First-principles data

freestanding ZrO2 membrane with (001) faces and 2 cation layers, derived from the polar oIII polymorph (Pca2_1), polar axis along c, 1×2 cell, 1 O²⁻ moved from the negative to the positive face per 53 Å² cell, face polarity as cut
functional: HSE06 on r²SCAN+rVV10 geometries
remark: not checked against measurements; the film left that phase as it relaxed, and what it became depends on the search; rough, as the bare film leaves this phase
ΔE per added surface charge pair vs. the bare slab (ΔE < 0 is favorable): 0.300 eV

freestanding Hf0.5Zr0.5O2 membrane with (001) faces and 6 cation layers, derived from the polar oIII polymorph (Pca2_1), polar axis: c, cation order: alternating Hf/Zr planes, cell: 1×2 (53 Å²), adsorbates per cell: 1 OH⁻ (positive face) and 1 H⁺ (negative face)
functional: LDA on r²SCAN+rVV10 geometries
remark: not checked against measurements; includes the effect of the field from its faces' net charge; rough, as the bare film leaves this phase
adsorption energy ΔE_ads of H2O on the bare slab, normalized per pair of surface charges added (negative if stabilizing): -1.813 eV

freestanding HfO2 membrane with (111) faces and 5 cation layers, derived from the polar oIII polymorph (Pca2_1), polar axis: c, adsorbed H2O: 2 per face, cell area: 45 Å²
functional: r²SCAN on r²SCAN+rVV10 geometries
remark: the same calculation in r2SCAN+rVV10 missed its lab check; includes the effect of the field from its faces' net charge
energy of adsorption on the initially bare film, per H2O (negative when energetically favoured): -1.440 eV